First-principles data

## hexagonal Ta₅N₆ (space group P6₃/mcm), interstitial Os atom
r2SCAN results
Bader charge on Os: 0.97 e
Os site moment, m(Os): 0 μ_B
relaxation volume: 7.4 Å3
shortest Os-N interatomic distance: 2.11 Å
shortest Os-Ta interatomic distance: 2.74 Å